Computed values

planar-constrained hexagonal h-AlN with 8.33% of the cations replaced by B, epitaxially strained to the (0001) plane of the wurtzite phase at -3% biaxial strain, single Al$_{44}$B$_{4}$N$_{48}$ SQS; HSE06 on r2SCAN+rVV10 geometries (remark: this method missed its lab check); calculated band gap E$_{g}$ (counting any defect levels): 5.05 eV
bilayer van der Waals heterostructure of PtSe$_{2}$ on SnS$_{2}$ with parallel AbC AbC stacking, stacking listed bottom to top, anions in uppercase, layers strained to a common in-plane lattice constant; HSE06 on r2SCAN+rVV10 geometries (remark: not checked against measurements); calculated band gap E$_{g}$: 1.01 eV